DFT results

r²SCAN+U predicts that epsilon-FeO(OH) (Pmn21) has a magnetic moment per atom of 0.00 μB per atom.
r²SCAN+U predicts that rhombohedral Pr$_2$CoGaO$_6$ (R$\bar{3}$) (remark: 4f moments left out) has a magnetic moment per atom of 0.00 μB per atom.
r2SCAN meta-GGA predicts that tetragonal Hf$_2$CuSb$_3$ (P$\bar{4}$m2) has a magnetic moment per atom of 0.00 μB per atom.
r²SCAN+rVV10 predicts that rhombohedral SrICl$_3$ (R3m) has a magnetic moment per atom of 0.00 μB per atom.
HSE06 hybrid DFT predicts that RbH2PO4 (P1) has a magnetic moment per atom of 0.00 μB per atom.
r2SCAN meta-GGA gives orthorhombic LiZnIn (Pnma) a magnetic moment per atom of 0.00 μB per atom.
r²SCAN+rVV10 gives monoclinic Tl$_4$GeS$_4$ (Cc) a magnetic moment per atom of 0.00 μB per atom.
DFT (PBE) gives cubic Li$_2$AgPb (Fm$\bar{3}$m) a magnetic moment per atom of 0.00 μB per atom.